compound & symmetry & system & theory & EA [eV] \\
\hline
Mg2PbS3 & P-3m1, #164 & (11-20) slab, 9.5 Å thick film & HISS & 3.35 \\